- AlBN2 (space group P3m1): GW (G0W0 from PBE) calculated energy gap 5.60 eV
- ScAlGa2N4 (space group R3m): PBE+rVV10L calculated energy gap 1.27 eV
- PaN (space group P63mc): r²SCAN ρ 11.05 g/cm³, average nearest-neighbour interatomic distance 2.211 Å, unit cell dimension a 3.607 Å, lattice constant c 6.537 Å, shortest interatomic distance involving Pa 2.211 Å
- K2GeBr6 (space group P21/c): r²SCAN shortest interatomic distance involving K 3.351 Å
- W5Ge3 (space group P63/mcm), -1% equibiaxial strain in (10-10): r²SCAN mean density of states in a window of roughly ±0.4 eV centred on EF 0.650 states/eV per atom
- HfPbO2S (space group P4/mmm): PBE unit cell dimension a 4.127 Å, lattice constant c 5.187 Å, ρ 8.453 g/cm³, average nearest-neighbour interatomic distance 2.341 Å
- Hf5C2N3 (space group R-3m), +2.4% (0001) biaxial strain, out-of-plane dimension fixed: PBE average nearest-neighbour interatomic distance 2.311 Å, min. Hf–1NN distance 2.295 Å, longest Hf bond length in the first coordination shell 2.370 Å
- MoWS2Se2 (space group Cm), +1% equibiaxial strain in (100): PBE+D3(BJ) strain energy per atom 2.686 meV/atom, mean in-plane stress σ∥ (positive = tensile) 2.476 GPa